Computed values

elemental silicon, Ti_{Si}, charge -1, spin 1/2, about D2d symmetry, nucleus: Si with 4 Si at 2.35 to 2.36 Å, 5.95 Å from the atom with the most spin, mean of 4 alike; HSE (remark: sensitive to the k-mesh); atomic spin population (Voronoi partitioning) -0.002 electrons; integrated p spin density inside the atomic PAW sphere -0.001 electrons
added Li atom in borophosphosilicate glass, 3 B + 2 P per 14 Si, charge: +1, configurational average over supercells; r²SCAN (remark: the glass is a bond-switching model); Bader charge of Li in the initial-state minimum before the hop 0.93 e; N↑ − N↓ in the initial state of migration 0 μB; nearest-neighbor distance of Li in the initial state of migration 1.86 Å; lattice strain energy of the amorphous network before the migration jump 0.45 eV